{"compound": "monoclinic Sr4MnCuO6", "space_group": "C2/m", "method": "OFR2", "remark": "doubtful: it includes the strain energy of another functional's geometry", "energy of mixing from Sr2CuO3 and Sr2MnO3 in the Immm structure [meV/atom]": -3.029}